Calculated properties

NaCl-type gallium mononitride, ruthenium-for-gallium substitution ($\mathrm{Ru_{Ga}}$), 1 in 16 by r²SCAN (remark: doubtful: the run may have ended in a false, metastable or unconverged electronic or spin state) => calculated occupied-unoccupied gap 0.000 eV
high-pressure clinoenstatite (magnesium metasilicate) (C2/c, no. 15), lead-for-silicon substitution ($\mathrm{Pb_{Si}}$), 12.5% Pb by GGA-PBEsol => calculated occupied-unoccupied gap 2.263 eV
Hg$_3$SSe$_2$ (Cm, no. 8), zinc-for-mercury substitution ($\mathrm{Zn_{Hg}}$) (next to 1 S and 3 Se), 1 in 18 by HSE => calculated occupied-unoccupied gap 0.178 eV
O$_{11}$SrTa$_2$V$_2$ (Cm, no. 8), rhenium-for-tantalum substitution ($\mathrm{Re_{Ta}}$) (site 2 of 2), 1 in 4 by HISS => calculated occupied-unoccupied gap 1.789 eV, total spin moment per cell 2 μ_B, highest spin magnetic moment among all atomic sites 1.015 μ_B